monoclinic HfO2 in P21/c, interstitial N, net spin 0 μB at charge +1 and 1 μB at charge 0, in a metastable form at charge +1 / HISS (remark: a lower electronic state was found; the host also self-traps holes; such values missed their lab check) / vertical emission energy for radiative capture of a hole by the defect in charge state 0: 0.52 eV